Simulation summary

Formula	Space group	Method	Remark	Alloy formation enthalpy from the R3m parent compounds Al2AsSb and Al2PSb [meV atom⁻¹]
Al6As2PSb3	Cm	HSE	doubtful: it includes the strain energy of another functional's geometry	-0.653
Al4AsPSb2	Pm	HSE	doubtful: it includes the strain energy of another functional's geometry	1.437